According to r²SCAN-D4/SMD//B3LYP-D4, the reaction of the OH⁻ anion with SiF3–OSi(OH)3 (model compound for SiO2) that cleaves the Si–O linkage in water (6 added explicit waters, c(etchant) = 1 mol/L, along the associative path) (remark: this method missed its lab check; no saddle was found, so a constrained structure stands in for it; in ωB97M-V/SMD it lies below a neighboring minimum, so is no barrier from that side) has a Gibbs free energy of TS6 (Si-O bond cleavage) relative to the separated reactants at 25 °C of -44.7 kJ/mol.